Simulation summary

Hf4CN3 (Pm-3m) was studied in DFT-PBEsol, where its density of states within about 0.2 eV of the Fermi energy equals 0.269 states/eV per atom.

Ag$_{6}$InSn (Pmm2) was studied in DFT-r2SCAN, where its density of states within about 0.2 eV of the Fermi energy equals 0.294 states/eV per atom.

Within revTPSS, TiN (Fm-3m) (on the lattice of HfN) is found to have a density of states within about 0.2 eV of the Fermi energy of 0.542 states/eV per atom and a Fermi-surface average of v$_{F}$ of 5.847 10⁵ m/s.

Hf2N (P42/mnm) (+3% uniaxial strain along [001], other dimensions held) was studied in DFT-PBE, where its density of states within about 0.2 eV of the Fermi energy equals 0.452 states/eV per atom, its energy relative to the unstrained structure equals 16.13 meV atom⁻¹ and its uniaxial normal stress (compression negative) equals 10.81 GPa.

SrNi$_{2}$Ge$_{2}$ (I4/mmm) (with the lattice vectors of CaNi$_{2}$Ge$_{2}$) was studied in DFT-PBEsol, where its density of states within about 0.2 eV of the Fermi energy equals 0.643 states/eV per atom.

Within DFT-PBEsol, cubic perovskite CaRuO$_{3}$ is found to have a density of states within about 0.2 eV of the Fermi energy of 0.506 states/eV per atom, a spin polarization near the Fermi level of 5.50 % and a largest atomic spin magnetic moment of 0.888 μ_B.

Cr$_{4}$ZnSiC$_{2}$ (P$\bar{6}$m2) ((0001) biaxial strain, ε = -0.8%) was studied in DFT-PBEsol, where its density of states within about 0.2 eV of the Fermi energy equals 0.704 states/eV per atom, its energy relative to the unstrained structure equals 1.769 meV atom⁻¹ and its average in-plane normal stress (+ tensile, − compressive) equals -2.881 GPa.

Co$_{4}$Ag (C2) was studied in DFT-PBEsol, where its density of states within about 0.2 eV of the Fermi energy equals 1.022 states/eV per atom, its spin polarization near the Fermi level equals -68.49 % and its largest atomic spin magnetic moment equals 1.683 μ_B.

Within DFT (LDA), TaWS$_{4}$ (P$\bar{6}$m2) is found to have a density of states within about 0.2 eV of the Fermi energy of 0.391 states/eV per atom, a G$_{Hill}$ of 44.86 GPa, a modulus of elasticity (Hill average) of 110.9 GPa, a C$_{11}$ of 239.2 GPa, a C$_{12}$ of 68.57 GPa and a C$_{13}$ of 11.52 GPa.

HfPtSe$_{4}$ (C2/m) ((100) biaxial strain, ε = -0.5%) was studied in rev-vdW-DF2, where its density of states within about 0.2 eV of the Fermi energy equals 0.140 states/eV per atom, its energy relative to the unstrained structure equals 0.447 meV atom⁻¹ and its average in-plane normal stress (+ tensile, − compressive) equals -0.547 GPa.

Within DFT (LDA), LaAgCu (P$\bar{6}$m2) is found to have a density of states within about 0.2 eV of the Fermi energy of 0.707 states/eV per atom and a Fermi-surface average of v$_{F}$ of 4.883 10⁵ m/s.

NiAs-type SnCu (under an applied pressure of 9 GPa) was studied in DFT-PBE, where its density of states within about 0.2 eV of the Fermi energy equals 0.316 states/eV per atom and its Fermi-surface average of v$_{F}$ equals 11.63 10⁵ m/s.

RuWN$_{2}$ (R$\bar{3}$m) was studied in DFT-PBE, where its density of states within about 0.2 eV of the Fermi energy equals 0.594 states/eV per atom and its Fermi-surface average of v$_{F}$ equals 5.455 10⁵ m/s.

Ge$_{2}$InGaTe$_{5}$ (P3m1) was studied in DFT (LDA), where its density of states within about 0.2 eV of the Fermi energy equals 0.368 states/eV per atom.

CuPt-ordered Ga$_{2}$AsSb (R3m) was studied in MS2, where its density of states within about 0.2 eV of the Fermi energy equals 0.014 states/eV per atom.

Ta$_{2}$AsP (Imm2) (uniaxial strain ε = +2.25% along [100]) was studied in DFT-PBE (remark: doubtful), where its density of states within about 0.2 eV of the Fermi energy equals 0.138 states/eV per atom.

NbMoAs4 (Cm) was studied in DFT-PBE, where its density of states within about 0.2 eV of the Fermi energy equals 0.485 states/eV per atom.

Within LAK, Pt$_{3}$Cd$_{3}$Ga$_{2}$ (Pmm2) is found to have a density of states within about 0.2 eV of the Fermi energy of 0.284 states/eV per atom.

hexagonal Ni$_{2}$In (under an applied pressure of 2 GPa) was studied in DFT-r2SCAN (remark: doubtful), where its density of states within about 0.2 eV of the Fermi energy equals 0.607 states/eV per atom.

AgAl (Cmmm) (at 5 GPa) was studied in DFT-PBEsol, where its density of states within about 0.2 eV of the Fermi energy equals 0.259 states/eV per atom and its Fermi-surface average of v$_{F}$ equals 10.35 10⁵ m/s.

Within PW91, fluorite-type PtAl$_{2}$ (Fm$\bar{3}$m) is found to have a density of states within about 0.2 eV of the Fermi energy of 0.398 states/eV per atom and a Fermi-surface average of v$_{F}$ of 9.912 10⁵ m/s.

Within PBE+D3, AuZn$_{2}$Ga$_{2}$ (Ccc2) ((010) biaxial strain, ε = -0.5%) (remark: doubtful: the k-mesh, or the interpolation on it, may be too coarse) is found to have a density of states within about 0.2 eV of the Fermi energy of 0.304 states/eV per atom.

SrP$_{2}$ (I4/mmm) was studied in DFT-r2SCAN, where its density of states within about 0.2 eV of the Fermi energy equals 0.556 states/eV per atom and its Fermi-surface average of v$_{F}$ equals 6.310 10⁵ m/s.

Within DFT-PBEsol, Co6SnGeC2 (P4/mmm) is found to have a density of states within about 0.2 eV of the Fermi energy of 0.870 states/eV per atom, a spin polarization near the Fermi level of -0.65 % and a largest atomic spin magnetic moment of 0.344 μ_B.